| Formula | System | Theory | Remark | Equilibrium charge state with EF = E_VBM of In0.5Ga0.5As [e] | Most stable defect charge when the Fermi energy is at the bottom of the In0.5Ga0.5As conduction band [e] |
|---|---|---|---|---|---|
| As dangling bond (back-bonded to two Ga and one In) with added Cl near the Al2O3/In0.5Ga0.5As(110) interface | 0.6 Å into In0.5Ga0.5As from interface 1 (top (110) face of In0.5Ga0.5As, in contact with Al2O3) | r2SCAN meta-GGA | one site in one model; shallow levels aren't counted; a lower structure may be missing; the passivant doesn't stay bonded at the defect; the defect moves or rebonds away from this site; its depth differs with its charge | 0.00 | -2 |